DFT results

cubic plutonium dihydride in Fm-3m, No. 225, neutral C in an interstitial position, supercell of 24 atoms by DFT (PBEsol) (remark: not the ground state) -> maximum host-atom displacement 0.143 angstrom
InAl5N5P in Cm, neutral N vacancy (site 4 of 5), 36-atom cell by r2SCAN meta-GGA -> maximum host-atom displacement 0.207 angstrom